Calculated properties

Within SG4, LaPdP in P63/mmc (remark: doubtful: it includes the strain energy of another functional's geometry) is found to have an energy of formation of -1.3 eV per atom.
Within MACE-MPA-0 (machine-learned potential), Pd6Au5Al in Immm, No. 71 is found to have an energy of formation of -0.3 eV per atom.
Within r2SCAN, the (001) ScSnTe surface in P4/nmm, No. 129 (8.8 Å thick film) is found to have a surface energy of 0.4 J/m².
A neutral tantalum-on-scandium antisite in Ba3Sc2TaO9 in P-3m1, No. 164 (30 atoms per supercell) was studied in r2SCAN, where its mean outward shift of the defect site's first shell of neighbours equals -0.097 Å and its largest shift of a host atom equals 0.105 Å.
Mg2Cd4Te3Se3 in P1 was studied in PET-OMat-S (machine-learned potential), where its volume equals 32 Å³ per atom.
Ru5Ni3Ir3Co in Imm2, No. 44 was studied in PET-OMat-S (machine-learned potential), where its volume equals 13 Å³ per atom.
The (10-11) surface of Sc4Co2Cu in R-3m (11.2 Å film) was studied in PBEsol, where its work function equals 3.1 eV.
Er substituting for Pb in PbO in P4/nmm (1 in 16) was studied in rVV10 (remark: doubtful), where its net spin moment of the cell equals 2.789 μB and its largest spin moment on one atom equals 2.584 μB.
the (100) Zr2PtGa2 surface in P4/mbm, No. 127 (13.0 Å thick film) was studied in r2SCAN, where its work function equals 3.6 eV.
Cd substituting for Ga (site 4 of 4) in Ga4Al2BP7 in R3m (1 in 16) was studied in r2SCAN, where its substitution energy equals 1.9 eV.
Within r2SCAN, the (11-20) TaCrB4 surface in P6/mmm, No. 191 (4.6 Å thick film) (remark: doubtful: it includes the strain energy of another functional's geometry) is found to have a surface energy of 3.0 J/m².
Within MACE-MPA-0 (machine-learned potential), a neutral Sn vacancy in Ba3SnS4 in Pmm2 (32-atom cell, from the pure elements) is found to have a defect formation energy of 0.5 eV.